Computed values

Ag2MgSn2Cl8 [P-1] / r2SCAN+rVV10 / net spin moment: 0.00 Bohr magnetons per atom